Calculated properties

- BaCuScS3 (Cmcm): AMSET without the carriers' screening of phonons (r2SCAN's bands fitted to HSE06's, with spin-orbit coupling) μ_n at 900 K from AMSET 6 cm²/(V s), (S²σ)_max (n-type, T = 900 K, AMSET) 4.7 μW/(cm K²), Seebeck coefficient calculated with AMSET at 900 K and an electron concentration of 10¹⁹ cm⁻³ -393 μV/K, maximum n-type thermoelectric figure of merit at 900 K for an assumed κ_L 0.32, electron drift mobility along the second-best axis at T = 900 K from AMSET 4 cm²/(V s), electron POP scattering rate at 900 K (undoped crystal) 414.5 per ps
- Ni4WTa3B4 (Pmm2): DFT-r2SCAN bulk modulus 283 GPa
- scheelite-type BaMoO4 (I41/a): r2SCAN+U κ_L along a at 300 K (BTE, r2SCAN+U) 2.81 W/(m K), lattice contribution to the thermal conductivity along b at 300 K (Peierls–Boltzmann equation, r2SCAN with a Hubbard U correction) 2.81 W/(m K), r²SCAN+U Boltzmann transport lattice thermal conductivity κ_lat along [001] at 300 K 2.29 W/(m K), maximum directional κ_L at 300 K from the r2SCAN+U phonon Boltzmann transport equation 2.81 W/(m K), MFP above which phonons contribute half of κ_L at 300 K from the Boltzmann transport equation with r²SCAN+U 16.0 nm, orientation-averaged κ_ph at 300 K with all elements monoisotopic (Boltzmann transport, r2SCAN with a Hubbard U correction) 2.65 W/(m K)
- Bi2SbAsO8 (P21): DFT-HSE06 calculated minimum vertical gap between the valence and conduction bands 4.11 eV